First-principles data

| compound | space group | theory | calculated E_onset − E_g [eV] | photon energy at which the direct absorption coefficient reaches 10 μm⁻¹ [eV] | α_dir(589 nm) [per μm] | ideal PCE at 0.5 μm absorber thickness (direct transitions only) [%] |
|---|---|---|---|---|---|---|
| NbSeS | R3m, #160 | r2SCAN+rVV10 shifted to the HSE06 gap | 0.09 | 0.73 | 12 | 18.8 |
| Ba3Ti2S7 | I4/mmm, #139 | r2SCAN shifted to the HSE06 gap | 0.23 | 1.66 | 23 | 15.0 |
| Cs2SrEuBi2 | P-4m2 | r2SCAN+rVV10 shifted to the HSE06 gap | 0.50 | 2.96 | 4.5 | 23.7 |
| Na3PaI2Cl6 | C2/m, #12 | r2SCAN+rVV10 shifted to the HSE06 gap | 0.04 | 2.94 | 0.00 | 15.9 |